Calculated properties

CaSn₂O₅ (space group C2/c, monoclinic) by DFT-PBEsol => CBM effective mass 0.29 m_0
Ca₄SnTe₅ (space group I4/mmm, tetragonal) by PET-MAD-S 1.6 (machine-learned potential) => E_form -1.60 eV/atom
MgHg₂Zn₂Se₅ (space group I-4m2, tetragonal) by evGW0@r2SCAN => calculated lowest direct bandgap 1.427 eV
Ru₂In₃Pb (space group Pmma, orthorhombic) by MACE-MPA-0 (machine-learned potential) => aggregate shear-wave velocity V_S 2.014 km s⁻¹, Debye temperature from elastic constants 238.1 K
TiAg₄Cu₅ (space group P3m1, trigonal) by EAM (force field) => c44 28.75 GPa, Poisson's ratio from the Hill-averaged bulk and shear moduli 0.372, aggregate compressional wave velocity V_P 4.157 km s⁻¹, aggregate shear-wave velocity V_S 1.879 km s⁻¹, Debye temperature from elastic constants 255.6 K
Zn2SiO4 (space group I-42d) by DFT-PBEsol => E_form -2.04 eV/atom; vs experiment: Zn2SiO4 (R-3): formation enthalpy -1636.7 kJ/mol (298 K)
Mg₂HgSSe₂ (space group Cmc2₁, orthorhombic) by DFT (LDA) => compression modulus 57 GPa
SbSe₂ (space group C2/m, monoclinic), (001) biaxial strain, ε = -1% by DFT (LDA) => CBM effective mass 0.23 m_0
ordered In₀.₇₅Ga₀.₂₅P (space group Amm2, orthorhombic), (001) biaxial strain, ε = +0.75% by DFT-PBEsol => min. optical phonon freq. at Γ (imag. as negative) 52.78 cm-1
BaSrZr₂As₄O₁₆ (space group C2/m, monoclinic), strained +2.4% in shear between [010] and [001] by DFT-PBEsol (remark: doubtful: the differences between the cells may be largely numerical noise or rounding) => CBM effective mass 0.89 m_0
B₄P₃As (space group I-42m, tetragonal), -2% strain applied along the [001] axis by DFT (LDA) => calculated lowest direct bandgap 1.181 eV
Sc₂OsAu (space group P4/mmm, tetragonal) by PET-OMat-S (machine-learned potential) (remark: without LO-TO splitting) => highest Γ-point phonon frequency 297 cm-1